Computed values

Mg5Zr4 (I4/mmm), (100) surface, 9.8 Å film by EAM (force field) → specific surface energy 1.01 J/m²
InBN2 (I-42d, tetragonal), (1 1 0) facet, film thickness 6.3 Å by HSEsol (remark: doubtful: it includes the strain energy of another functional's geometry) → specific surface energy 1.44 J/m²
manganese tetraboride (Pnnm, orthorhombic), (0 1 0) facet, film thickness 13.3 Å by PET-OMat-S (machine-learned potential) → specific surface energy 3.71 J/m²
magnesium selenate (I-4, tetragonal), (1 0 0) facet, film thickness 8.1 Å by DFT (r2SCAN) → specific surface energy 0.35 J/m²
Ni7W6 (R-3m, rhombohedral), (10-11) facet, film thickness 12.1 Å by SevenNet-0 (machine-learned potential) → specific surface energy 3.20 J/m²
WSTe (F-43m), (110) surface, 9.0 Å film by DFT (r2SCAN) → specific surface energy 0.92 J/m²
CoMn3 (Fm-3m, cubic), (1 1 0) facet, film thickness 7.9 Å by hybrid DFT (HSE06) (remark: doubtful: it includes the strain energy of another functional's geometry) → specific surface energy 1.33 J/m²
Ga4ZrSc (Imm2, orthorhombic), (0 1 0) facet, film thickness 9.8 Å by hybrid DFT (HSE06) (remark: doubtful: it includes the strain energy of another functional's geometry) → specific surface energy 1.63 J/m²
3R-silver indium oxide, (10-10) facet, film thickness 5.7 Å by DFT (r2SCAN) → specific surface energy 1.35 J/m²
ThNa2P2 (P-3m1, trigonal), (11-20) facet, film thickness 10.9 Å by r2SCAN+D4+SOC (remark: doubtful: it includes the strain energy of another functional's geometry) → specific surface energy 0.98 J/m²
Ti2CO (I4_1/amd, tetragonal), (1 1 0) facet, film thickness 4.5 Å by hybrid DFT (HSE06) (remark: doubtful: it includes the strain energy of another functional's geometry) → specific surface energy 2.96 J/m²
Ti3TaNb (C2/m), (110) surface, 12.8 Å film by DFT (r2SCAN) → specific surface energy 2.21 J/m²
Mo6Ta5Zr (Immm, orthorhombic), (0 0 1) facet, film thickness 13.6 Å by HSE03 (remark: doubtful: it includes the strain energy of another functional's geometry) → specific surface energy 2.92 J/m²
Ga2CuPtCa (I-4m2, tetragonal), (1 0 0) facet, film thickness 8.2 Å by PET-OMAD-S (machine-learned potential) → specific surface energy 0.96 J/m²
RuLa (P6_3/mmc, hexagonal), (11-20) facet, film thickness 7.3 Å by DFT (r2SCAN) → specific surface energy 1.21 J/m²
Pb4GeTe5 (I4, tetragonal), (1 1 0) facet, film thickness 21.3 Å by PET-OMat-S (machine-learned potential) → specific surface energy 0.19 J/m²